Calculated properties

Task: estimate the r²SCAN+rVV10 result for NbOBr2 in C2.
Answer: effective hole mass m_h* along the direction of largest mass 31.76 m₀, splitting between the top two valence bands at the VBM 1.51 eV, minimum energy separation to the next conduction band for states near the CBM 0.31 eV, closest approach in energy of the top valence band to the next lower band around the VBM 1.16 eV, minimum in-plane m_e* 0.48 m₀ and conduction-band effective mass ratio in the layer plane (heaviest to lightest direction) 2.7

Task: estimate the r²SCAN+rVV10 result for La2BCN in I4mm.
Answer: density 6.39 g/cm3, energy above the lowest-energy combination of other phases 78 meV atom⁻¹, atomisation energy per atom 6.32 eV/atom and D(E_F) 0.36 per eV per atom